Simulation summary

Compound & Case & Functional & Remark & Result \\
\hline
a-InGaO (In:Ga = 1:2) & Ga atom (neighbours O at 1.81, 1.86 and 1.88 Å; H at 1.58 Å; nearest metal Ga at 2.90 Å; 1.58 Å from the defect) at an O vacancy holding one H (charge 0; as H on metal; the missing O was bonded to 1 In and 2 Ga; nearest metals Ga at 1.7 Å, In at 2.1 Å, Ga at 2.4 Å, In at 3.0 Å and Ga at 3.6 Å) & r²SCAN & a learned potential made the glass; it may ionize in a larger cell; this form is never the stable one in HSE06 & local s spin magnetization inside the PAW sphere 0.006 electrons; p-projected spin density integrated over the atomic PAW sphere 0.014 electrons; d-orbital spin population in the atom's PAW sphere 0.003 electrons \\
a-InGaZnO (In:Ga:Zn = 1:4:1) & In atom (neighbours O at 2.01, 2.05, 2.07 and 2.08 Å; nearest metal Ga at 3.16 Å; 3.41 Å from the defect) at an O vacancy holding one H (charge 0; as H on metal; the missing O was bonded to 3 Ga; nearest metals Ga at 1.8 Å, Ga at 2.1 Å, Ga at 2.3 Å, Zn at 2.8 Å and Ga at 3.1 Å) & HSE06 on r2SCAN geometries & a learned potential made the glass; this form is never the stable one in HSE06 & local s spin magnetization inside the PAW sphere 0.004 electrons; p-projected spin density integrated over the atomic PAW sphere 0.001 electrons; d-orbital spin population in the atom's PAW sphere 0.000 electrons \\
a-InZnO (In:Zn = 1:2) & O atom (neighbours Zn at 1.91 Å (which has 4 O), Zn at 2.00 Å (4 O), In at 2.15 Å (5 O), In at 2.27 Å (4 O); 2.49 Å from the defect) at an O vacancy with one H 3.9 Å away (charge 0; as H on metal; the missing O was bonded to 1 In and 3 Zn; the metals nearest to the vacant site are In at 1.9 Å, Zn at 1.9 Å, In at 2.4 Å, In at 2.6 Å and Zn at 3.2 Å) & HSE06 on r2SCAN geometries & a learned potential made the glass; it may ionize in a larger cell; this form is never the stable one in HSE06 & local s spin magnetization inside the PAW sphere 0.008 electrons; p-projected spin density integrated over the atomic PAW sphere 0.070 electrons \\
a-InGaZnO (In:Ga:Zn = 1:1:2) & In atom (neighbours O at 2.04, 2.09, 2.12, 2.16 and 2.17 Å; nearest metal Zn at 3.00 Å; 3.94 Å from the defect) at an O vacancy holding one H (charge 0; as H on metal; the missing O was bonded to 3 In and 1 Zn; nearest metals Zn at 1.9 Å, In at 2.0 Å, In at 2.3 Å, In at 2.6 Å and Zn at 3.7 Å) & HSE06 on r2SCAN geometries & a learned potential made the glass; it may ionize in a larger cell; this form is never the stable one in HSE06 & local s spin magnetization inside the PAW sphere 0.006 electrons; p-projected spin density integrated over the atomic PAW sphere 0.005 electrons; d-orbital spin population in the atom's PAW sphere 0.001 electrons \\
Ga2O3 with an amorphous structure & H atom (neighbours Ga at 1.59 Å (which has 3 O), Ga at 2.19 Å (4 O); nearest O at 2.46 and 2.58 Å) at an O vacancy holding one H (charge 0; as H on metal; the missing O was bonded to 3 Ga; nearest metals Ga at 1.9 Å, Ga at 2.1 Å, Ga at 2.1 Å, Ga at 3.1 Å and Ga at 3.6 Å) & LAK on r2SCAN geometries & a learned potential made the glass; this form is never the stable one in HSE06 & local s spin magnetization inside the PAW sphere 0.001 electrons \\
InGaZnO4 in a low-density amorphous state at 5.53 g/cm³ & In atom (neighbours O at 2.08, 2.09, 2.11, 2.12 and 2.30 Å; nearest metal Zn at 3.08 Å; 4.62 Å from the defect) at an O vacancy holding one H (charge 0; as H on metal; the missing O was bonded to 1 In, 1 Ga and 1 Zn; nearest metals Ga at 1.7 Å, Zn at 2.2 Å, In at 2.3 Å, Ga at 2.8 Å and Ga at 3.3 Å) & r²SCAN & a learned potential made the glass; it may ionize in a larger cell; this form is never the stable one in HSE06 & local s spin magnetization inside the PAW sphere 0.006 electrons; p-projected spin density integrated over the atomic PAW sphere 0.000 electrons; d-orbital spin population in the atom's PAW sphere 0.000 electrons \\
a-InGaZnO (In:Ga:Zn = 3:2:1) & In atom (neighbours O at 2.06, 2.17, 2.19, 2.26, 2.28 and 2.34 Å; nearest metal Zn at 3.19 Å; 4.65 Å from the defect) at an O vacancy with one H 3.3 Å away (charge 0; as H on metal; the missing O was bonded to 1 Ga and 3 Zn; the metals nearest to the vacant site are Ga at 1.7 Å, In at 1.9 Å, Zn at 2.2 Å, Ga at 3.3 Å and In at 3.8 Å) & HSE06 on r2SCAN geometries & a learned potential made the glass; this form is never the stable one in HSE06 & local s spin magnetization inside the PAW sphere 0.002 electrons; p-projected spin density integrated over the atomic PAW sphere 0.002 electrons; d-orbital spin population in the atom's PAW sphere 0.001 electrons \\
a-GaZnO (Ga:Zn = 2:1) & Ga atom (neighbours O at 1.82, 1.86 and 1.87 Å; nearest metal Ga at 2.80 Å; 1.78 Å from the defect) at an O vacancy with one H 3.6 Å away (charge 0; as H on metal; the missing O was bonded to 2 Ga and 1 Zn; the metals nearest to the vacant site are Ga at 1.6 Å, Ga at 1.8 Å, Zn at 2.1 Å, Ga at 3.2 Å and Ga at 3.3 Å) & HSE06 on r2SCAN geometries & a learned potential made the glass; this form is never the stable one in HSE06 & local s spin magnetization inside the PAW sphere 0.044 electrons; p-projected spin density integrated over the atomic PAW sphere 0.074 electrons; d-orbital spin population in the atom's PAW sphere 0.018 electrons \\
a-GaZnO (Ga:Zn = 1:2) & O atom (neighbours Ga at 1.82 Å (which has 4 O), Ga at 1.84 Å (4 O), Zn at 1.96 Å (3 O); 2.49 Å from the defect) at an O vacancy with one H 2.9 Å away (charge 0; as H on metal; the missing O was bonded to 1 Ga and 3 Zn; the metals nearest to the vacant site are Zn at 1.7 Å, Zn at 1.9 Å, Ga at 3.4 Å, Zn at 3.4 Å and Ga at 3.6 Å) & LAK on r2SCAN geometries & a learned potential made the glass; this form is never the stable one in HSE06 & local s spin magnetization inside the PAW sphere 0.005 electrons; p-projected spin density integrated over the atomic PAW sphere 0.030 electrons \\
a-InGaZnO (In:Ga:Zn = 1:1:4) & O atom (neighbours Zn at 1.91 Å (which has 4 O), Zn at 1.93 Å (3 O), Zn at 2.16 Å (4 O), In at 2.22 Å (6 O); 2.67 Å from the defect) at an O vacancy with one H 2.3 Å away (charge 0; as H on metal; the missing O was bonded to 1 In and 3 Zn; the metals nearest to the vacant site are Zn at 1.7 Å, Zn at 1.8 Å, Zn at 1.8 Å, In at 2.3 Å and Ga at 3.6 Å) & HSE06 on r2SCAN geometries & a learned potential made the glass; it may ionize in a larger cell; this form is never the stable one in HSE06 & local s spin magnetization inside the PAW sphere 0.001 electrons; p-projected spin density integrated over the atomic PAW sphere 0.040 electrons \\
a-InGaZnO (In:Ga:Zn = 5:1:6) & In atom (neighbours O at 2.13, 2.14, 2.16, 2.19, 2.31 and 2.35 Å; nearest metal Zn at 3.00 Å; 5.01 Å from the defect) at an O vacancy holding one H (charge 0; as H on metal; the missing O was bonded to 2 In and 2 Zn; nearest metals In at 1.7 Å, In at 2.1 Å, Zn at 2.5 Å, Zn at 2.7 Å and Zn at 2.9 Å) & r²SCAN & a learned potential made the glass; it may ionize in a larger cell; this form is never the stable one in HSE06 & local s spin magnetization inside the PAW sphere 0.002 electrons; p-projected spin density integrated over the atomic PAW sphere 0.001 electrons; d-orbital spin population in the atom's PAW sphere 0.001 electrons \\